A rhenium atom occupying an yttrium lattice site in Al3YN4 (Cm) (alloy with an ordered atomic arrangement) was studied in DD-RSH-CAM (remark: a charge may not be stable), where its lowest stable charge state equals -2 e.
Within DD-RSH-CAM, interstitial ruthenium in ordered Ga0.75Al0.25P (P-43m) (alloy with an ordered atomic arrangement) (remark: a lower state may be missing; a charge may not be stable; a further charge may be stable; this method missed its lab check) is found to have a lowest stable charge state of -2 e.
A hydrogen atom occupying a phosphorus lattice site in ordered In0.25Al0.75P (P-43m) (alloy with an ordered atomic arrangement) was studied in DD-RSH-CAM (remark: a charge may not be stable), where its lowest stable charge state equals -2 e.
Within DD-RSH-CAM, Na on Al's site in InAlP2 (P-4m2) (remark: a further charge may be stable) is found to have a lowest stable charge state of -2 e.
Within r2SCAN+rVV10 with HSE06 band edges, interstitial arsenic in ordered Mg0.5Zn0.5Se (P-4m2) (alloy with an ordered atomic arrangement) (remark: a lower state may be missing) is found to have a lowest stable charge state of -1 e.
Mn on Hf's site in HfZrO4 (P21) (an ordered alloy) was studied in DFT-HSE06 (remark: this method missed its lab check), where its lowest stable charge state equals -2 e.
K on Al's site in GaAl3P4 (P-43m) (an ordered alloy) was studied in DFT-HSE06, where its lowest stable charge state equals -2 e.
A phosphorus atom occupying a gallium lattice site in ordered Ga0.5Al0.5Sb (P-4m2) (alloy with an ordered atomic arrangement) was studied in r2SCAN+rVV10 with HSE06 band edges, where its lowest stable charge state equals 0.00 e.
Interstitial silicon in Al7BN8 (Cm) (alloy with an ordered atomic arrangement) was studied in DFT-HSE06 (remark: a lower state may be missing; this method missed its lab check), where its lowest stable charge state equals -2 e.
Interstitial palladium in ordered GeSe0.25S0.75 (P-1) (alloy with an ordered atomic arrangement) was studied in DFT-HSE06 (remark: a lower state may be missing; a further charge may be stable; this method missed its lab check), where its lowest stable charge state equals 0.00 e.
A lead atom occupying a carbon lattice site in Si2CN4 (Aea2) was studied in DFT-HSE06 (remark: a charge may not be stable; the carriers may be the host's own; a further charge may be stable), where its lowest stable charge state equals -3 e.
A sodium atom occupying a zinc lattice site in ordered inverse spinel SnZn2O4 (P4_122) (site 4a, first coordination shell 6 × O, average site–O distance 2.12 Å) was studied in DFT-HSE06 (remark: a lower state may be missing; a further charge may be stable; not checked against measurements), where its lowest stable charge state equals -1 e.
A molybdenum atom occupying a scandium lattice site in C-type Sc2O3 (site 8a, first coordination shell 6 × O, average site–O distance 2.12 Å) was studied in r2SCAN with HSE06 band edges (remark: a charge may not be stable), where its lowest stable charge state equals -2 e.
Interstitial palladium in sphalerite (ZnS) was studied in r2SCAN with HSE06 band edges (remark: a lower state may be missing; a further charge may be stable), where its lowest stable charge state equals 0.00 e.
Within DFT-HSE06, a barium atom occupying a molybdenum lattice site in 3R-MoS2 (R3m) (remark: a charge may not be stable; a further charge may be stable) is found to have a lowest stable charge state of -2 e.
Within DFT-HSE06, a platinum atom occupying a lithium lattice site in ferroelectric TaLiO3 (R3c) (remark: a further charge may be stable) is found to have a lowest stable charge state of -1 e.